{"compound": "In3AlN2AsP", "space_group": "P1", "method": "optB88-vdW", "remark": "doubtful: it includes the strain energy of another functional's geometry", "formation energy referenced to the Pm phases of In3AlN2As2 and In3AlN2P2 [meV per atom]": 3.842}